Computed values

Within r²SCAN, Sr3Ag3Au [C2/m] is found to have a ΔH_f of -0.41 eV atom⁻¹.